Computed values

Within r2SCAN meta-GGA, the 18 Ga atoms in In-Ga-Zn oxide (amorphous, 1:1:2 metal atomic ratio) (defect-free, melt-quenched sample 2) (remark: not checked against measurements; a learned potential made the glass) is found to have a standard deviation of per-atom Ga 1s binding-energy shifts in the initial-state approximation of 0.28 eV, a most negative Ga 1s core-level binding-energy shift from the average (initial-state approximation) of -0.75 eV and a maximum initial-state Ga 1s binding-energy shift relative to the mean over these atoms of 0.52 eV. Within r2SCAN meta-GGA, the 12 Ga atoms in In-Ga-Zn oxide (amorphous, 3:1:2 metal atomic ratio) (defect-free, melt-quenched sample 3) (remark: not checked against measurements; a learned potential made the glass) is found to have a standard deviation of per-atom Ga 1s binding-energy shifts in the initial-state approximation of 0.21 eV, a most negative Ga 1s core-level binding-energy shift from the average (initial-state approximation) of -0.39 eV and a maximum initial-state Ga 1s binding-energy shift relative to the mean over these atoms of 0.34 eV. Within r2SCAN meta-GGA, the 12 Ga atoms in amorphous gallium zinc oxide with an atomic Ga:Zn ratio of 1:5 (defect-free, melt-quenched sample 2) (remark: not checked against measurements; a learned potential made the glass) is found to have a standard deviation of per-atom Ga 1s binding-energy shifts in the initial-state approximation of 0.22 eV, a most negative Ga 1s core-level binding-energy shift from the average (initial-state approximation) of -0.43 eV and a maximum initial-state Ga 1s binding-energy shift relative to the mean over these atoms of 0.41 eV. Within r2SCAN meta-GGA, the 24 Ga atoms in amorphous InGaZnO4 of low density (4.75 g/cm³) (defect-free, quenched sample 5) (remark: not checked against measurements; a learned potential made the glass) is found to have a standard deviation of per-atom Ga 1s binding-energy shifts in the initial-state approximation of 0.23 eV, a most negative Ga 1s core-level binding-energy shift from the average (initial-state approximation) of -0.30 eV and a maximum initial-state Ga 1s binding-energy shift relative to the mean over these atoms of 0.45 eV. Within r2SCAN meta-GGA, the 36 Ga atoms in In-Ga-Zn oxide (amorphous, 1:2:1 metal atomic ratio) (defect-free, melt-quenched sample 4) (remark: not checked against measurements; a learned potential made the glass) is found to have a standard deviation of per-atom Ga 1s binding-energy shifts in the initial-state approximation of 0.25 eV, a most negative Ga 1s core-level binding-energy shift from the average (initial-state approximation) of -0.56 eV and a maximum initial-state Ga 1s binding-energy shift relative to the mean over these atoms of 0.48 eV. Within r2SCAN meta-GGA, the 12 Ga atoms in In-Ga-Zn oxide (amorphous, 1:1:4 metal atomic ratio) (defect-free, melt-quenched sample 3) (remark: not checked against measurements; a learned potential made the glass) is found to have a standard deviation of per-atom Ga 1s binding-energy shifts in the initial-state approximation of 0.14 eV, a most negative Ga 1s core-level binding-energy shift from the average (initial-state approximation) of -0.33 eV and a maximum initial-state Ga 1s binding-energy shift relative to the mean over these atoms of 0.28 eV. The 18 Ga atoms in In-Ga-Zn oxide (amorphous, 2:1:1 metal atomic ratio) (defect-free, melt-quenched sample 1) was studied in r2SCAN meta-GGA (remark: not checked against measurements; a learned potential made the glass), where its standard deviation of per-atom Ga 1s binding-energy shifts in the initial-state approximation equals 0.21 eV, its most negative Ga 1s core-level binding-energy shift from the average (initial-state approximation) equals -0.43 eV and its maximum initial-state Ga 1s binding-energy shift relative to the mean over these atoms equals 0.34 eV. Within r2SCAN meta-GGA, the 72 Ga atoms in amorphous Ga2O3 (defect-free, quenched sample 3) (remark: not checked against measurements; a learned potential made the glass) is found to have a standard deviation of per-atom Ga 1s binding-energy shifts in the initial-state approximation of 0.24 eV, a most negative Ga 1s core-level binding-energy shift from the average (initial-state approximation) of -0.54 eV and a maximum initial-state Ga 1s binding-energy shift relative to the mean over these atoms of 0.66 eV. The 18 Ga atoms in amorphous In-Ga oxide (In:Ga = 3:1) (defect-free, quenched sample 3) was studied in r2SCAN meta-GGA (remark: not checked against measurements; a learned potential made the glass), where its standard deviation of per-atom Ga 1s binding-energy shifts in the initial-state approximation equals 0.20 eV, its most negative Ga 1s core-level binding-energy shift from the average (initial-state approximation) equals -0.39 eV and its maximum initial-state Ga 1s binding-energy shift relative to the mean over these atoms equals 0.34 eV.